At the DFT (PBE) level, rhombohedral In5NAs4 [R3m] (+4.5% shear strain between [0001] and [1-100]) shows a mean density of states in a window of roughly ±0.2 eV centred on EF of 0.099 states/eV per atom, an elastic strain energy of 3.524 meV per atom and a shear component of the stress tensor of 0.927 GPa.